First-principles data

beta-Si₃N₄ (P6₃/m), point defect P_Si, μ_tot(q = -2) = 1 μB, μ_tot(q = -3) = 0 μB
functional: DD-r²SCAN
remark: it has rearranged away from the named sites; one charge is never the lowest (negative U)
mass-weighted structural difference ΔQ = (Σ m_i ΔR_i²)^½ between charge states -2 and -3: 2.16 amu^½ Å
largest atomic displacement between the -2 and -3 charge states: 0.27 Å

Si, In_Si–V_Si, μ_tot(q = -1) = 2 μB, μ_tot(q = -2) = 1 μB
functional: DD-r²SCAN
remark: it has rearranged away from the named sites; the spin is unsure
mass-weighted structural difference ΔQ = (Σ m_i ΔR_i²)^½ between charge states -1 and -2: 0.76 amu^½ Å
largest atomic displacement between the -1 and -2 charge states: 0.03 Å

4H-SiC, point defect Mn_Si, hexagonal Si site, spin moment 4 μB in charge state -1 and 5 μB in charge state -2
functional: HSE06 hybrid DFT
mass-weighted structural difference ΔQ = (Σ m_i ΔR_i²)^½ between charge states -1 and -2: 0.74 amu^½ Å
largest atomic displacement between the -1 and -2 charge states: 0.08 Å

monoclinic HfO₂, Zr_Hf–V_O, O site surrounded by 4 Hf atoms averaging 2.20 Å away, m_tot(q = -1) = 1 μB, m_tot(q = -2) = 0 μB
functional: DD-r²SCAN
remark: the spin is unsure
mass-weighted structural difference ΔQ = (Σ m_i ΔR_i²)^½ between charge states -1 and -2: 2.01 amu^½ Å
largest atomic displacement between the -1 and -2 charge states: 0.09 Å